DFT results

compound  system  theory  remark  piezoelectric stress coefficient e33 [C/m²]  piezoelectric stress coefficient e31 [C/m²]  piezoelectric stress coefficient e32 [C/m²]  piezoelectric stress coefficient e15 [C/m²]  piezoelectric stress coefficient e24 [C/m²]
Hf₀.₅Zr₀.₅O₂ in the polar orthorhombic Pca2_1 structure with W replacing 6.25% of the cations and 3.12% of the cation sites left empty for charge compensation  zero external stress, one Zr₁₅Hf₁₄W₂O₆₄ SQS supercell, one domain, index 1 for the long axis and 3 for the polar axis, pointing along P relative to fluorite  r2SCAN  not checked against measurements  -1.84  -3.18  -2.17  -0.46  0.47